Simulation summary

[HSE06+D3] tetragonal AlInNa2S4 [I-4, #82]: average volume per atom = 23.1 Å³ per atom
[r2SCAN+U] monoclinic Hf2O6Sn [C2/m, #12]: average volume per atom = 11.4 Å³ per atom